manganese aluminum [P4/mmm, No. 123], [001] axis strained uniaxially by -1.5%; MACE-MPA-0 (machine-learned potential); energy relative to the unstrained structure 0.988 meV/atom; uniaxial tensile stress (negative in compression) -1.522 GPa